DFT results

With PBE0-D3(BJ)//ωB97X-D3(BJ), we obtain for the electron-impact fragmentation of TaClBr$_4$ gas into the cation TaClBr$_3$⁺ and the atomic anion Br⁻ (remark: not checked against measurements) a 0 K thermochemical limit for the reaction of 6.58 eV.

Calculations on the gas-phase dissociative electron attachment e⁻ + Nb(O)Me → NbMe⁻ + O with PBE0-D3(BJ)//ωB97X-D3(BJ) (remark: not checked against measurements; a ground state's spin is unsure) yield a 0 K thermochemical limit for the reaction of 6.86 eV.

With B2GP-PLYP-D3(BJ)//ωB97X-D3(BJ), we obtain for dissociative ionization of gaseous CF$_3$CHFCHF$_2$ into CHF$_2$CHCF$_3$ + F⁺ + 2 e⁻ by electron impact (parent molecule: 1,1,1,2,3,3-hexafluoropropane) (remark: this method's mean absolute error is over its lab check's limit) a 0 K thermochemical limit for the reaction of 21.95 eV.

Calculations on the electron-impact fragmentation of TaF$_3$(NH$_2$) gas into the cation TaF$_2$(NH$_2$)⁺ and the atomic anion F⁻ with r²SCAN-D4//ωB97X-D3(BJ) (remark: not checked against measurements) yield a 0 K thermochemical limit for the reaction of 9.63 eV.

Calculations on the gas-phase dissociative ionization e⁻ + HfCl2(OiPr) → HfCl2 + OiPr⁺ (rearranged) + 2 e⁻ with B2GP-PLYP-D3(BJ)//ωB97X-D3(BJ) (remark: not checked against measurements; spin-contaminated) yield a 0 K thermochemical limit for the reaction of 11.08 eV.

With ωB97M-V//ωB97X-D3(BJ), we obtain for dissociative electron attachment to gas-phase Co(SiH$_3$)(CO)$_4$ forming SiH$_3$⁻ and Co(CO)$_4$ (remark: not checked against measurements; the double hybrid and the other functionals disagree) a 0 K thermochemical limit for the reaction of 0.86 eV.

Calculations on the gas-phase dissociative ionization e⁻ + GeMe2(NH2) → GeMe2 + NH2⁺ + 2 e⁻ with CCSD(T)//ωB97X-D3(BJ) (remark: not checked against measurements; a structure keeps a stray imaginary mode) yield a 0 K thermochemical limit for the reaction of 13.65 eV.

Calculations on the gas-phase dissociative ionization e⁻ + Co(CO)2(NO)(OH2) → Co(CO)2(OH2)⁺ + NO + 2 e⁻ with ωB97M-V//ωB97X-D3(BJ) (remark: not checked against measurements; spin-contaminated) yield a 0 K thermochemical limit for the reaction of 7.51 eV.